Calculations on LaYGa2O6 (space group R32) (-1% strain applied along the [0001] axis) with PBEsol yield an energy relative to the unstrained cell of 0.968 meV/atom and a uniaxial stress, positive in tension of -2.535 GPa.

With LDA, we obtain for SnSi5C6 (space group P3m1) (-1.5% strain applied along the [11-20] axis) a mean transverse strain of 0.237 %.

With PBE+D3(BJ), we obtain for NbW2MoS8 (space group Imm2) a volume of 17.6 Å³/atom.

With SevenNet-0 (machine-learned potential), we obtain for LiCdF3 (space group Pm-3m) an energy of formation of -2.11 eV/atom.

Calculations on Hf2CB (space group R-3m) (on the lattice of Hf2CN) with PBE yield a density of states within about 0.2 eV of the Fermi level of 0.390 states/eV per atom and a mean Fermi velocity of 6.129 10⁵ m/s.

With PW91, we obtain for AgCu2Al (space group R-3m) a density of states within about 0.2 eV of the Fermi level of 0.279 states/eV per atom.

Calculations on ScAlO3 (space group R32) (biaxially strained by +1.5% in the (10-10) plane, cell otherwise fixed) with LDA yield a calculated band gap of 4.15 eV.

Calculations on SiTeO4 (space group Cmmm) (at 10 GPa) with PBE yield a longest distance from O to its first shell of neighbours of 1.857 Å and a change in volume of -4.689 %.